1. Cu3ScS4 [Cmmm]: PET-OMat-S (machine-learned potential) (remark: without LO-TO splitting) ω_max(Γ) 317 1/cm
2. ZnAsSe [P-3m1]: DFT (PBEsol) (remark: without LO-TO splitting) ω_max(Γ) 254 1/cm
3. LaLuZrGa2 [I-4m2], at 4 GPa: PET-OMat-S (machine-learned potential) (remark: without LO-TO splitting) ω_max(Γ) 230 1/cm
4. Ti2Mo2Ru [I4/mmm]: DFT (PBEsol) (remark: without LO-TO splitting) ω_max(Γ) 336 1/cm